Calculated properties

Compound; Symmetry; System; Functional; Remark; Result
2H-AlN; -; O(N)-Ti(Al) pair, charge 0, spin 1, about Cs symmetry, nucleus: Ti with 3 N at 2.06 to 2.14 Å and 1 O at 2.16 Å, part of the defect and with the most spin; DD-PBE0 on HSE06 geometries; "transition-metal guests' couplings missed their lab check; much of the isotropic part may be the PAW potential's error; the orbital term is left out, and may be large"; isotropic hyperfine parameter a for ⁴⁷Ti 32.7 MHz
HfO2; Pca21; Ti on Hf's site next to interstitial H, charge +2, spin 1/2, about C1 symmetry, nucleus: Ti with 7 O at 1.89 to 2.43 Å and 1 H at 2.33 Å, part of the defect, 2.07 Å from the atom with the most spin; DD-PBE0 on HSE06 geometries; "transition-metal guests' couplings missed their lab check; much of the isotropic part may be the PAW potential's error; the electron may be partly the host's own; the orbital term is left out, and may be large"; isotropic hyperfine parameter a for ⁴⁷Ti 4.50 MHz
rutile TiO2; -; Ni(Ti) defect, charge -1, spin 1/2, about C2h symmetry, nucleus: Ti with 6 O at 1.86 to 2.01 Å, 3.53 Å from the atom with the most spin, mean of 4 alike; r²SCAN on HSE06 geometries; "hardly checked against measurements for such a metal; in a test radical the isotropic part was over 25% off the all-electron value"; "isotropic hyperfine parameter a for ⁴⁷Ti 0.24 MHz; dipolar hyperfine constant T for ⁴⁷Ti (A∥ = a_iso + 2T) 0.39 MHz"
tetragonal SrTiO3; I4/mcm; W on Ti's site, charge +1, spin 1/2, about C1 symmetry, nucleus: Ti with 6 O at 1.88 to 2.02 Å, 3.92 Å from the atom with the most spin; r²SCAN on HSE06 geometries; "hardly checked against measurements for such a metal; much of the isotropic part may be the PAW potential's error; some of the distortion may be the host's own; the orbital term is left out, and may be large; in a test radical the isotropic part was over 25% off the all-electron value"; isotropic hyperfine parameter a for ⁴⁷Ti 2.35 MHz
monoclinic ZrO2; -; C(O)-Ti(Zr) pair, charge -1, spin 1/2, on the O site with 4 Zr at a mean 2.21 Å, about C1 symmetry, nucleus: Ti with 6 O at 1.91 to 2.42 Å and 1 C at 1.99 Å, part of the defect, 1.99 Å from the atom with the most spin; PBEsol on HSE06 geometries; "transition-metal guests' couplings missed their lab check; this charge is never the stable one; much of the isotropic part may be the PAW potential's error; the orbital term is left out, and may be large"; isotropic hyperfine parameter a for ⁴⁷Ti 1.84 MHz